When BeZnSi<sub>2</sub>Sb<sub>3</sub>P (P1) is calculated with PBEsol, the average volume per atom is 23 A^3/atom.
When WAu<sub>4</sub> (R-3m) is calculated with HSE06, the average volume per atom is 17 A^3/atom.